compound  case  theory  remark  ²H QCC (C_Q) [MHz]  electric-field-gradient (EFG) asymmetry η
InGaZnO4 in the amorphous state  H atom (of a hydroxyl; nearest O at 0.989 and 1.70 Å; its O has Zn at 1.92 Å (which has 3 O), Zn at 2.15 Å (5 O), In at 2.18 Å (7 O)) at interstitial H (charge -1; as a hydroxyl; nearest metals Zn at 2.5 Å, Zn at 2.6 Å, In at 2.6 Å, In at 2.8 Å and Ga at 2.9 Å)  HSE06 on r2SCAN geometries  such values missed their lab check, which had only other elements; a learned potential made the glass; metals trap two of the electrons, and in HSE06 such forms are almost never as stable as charge +1; includes a lasting rearrangement of the glass  0.216  0.07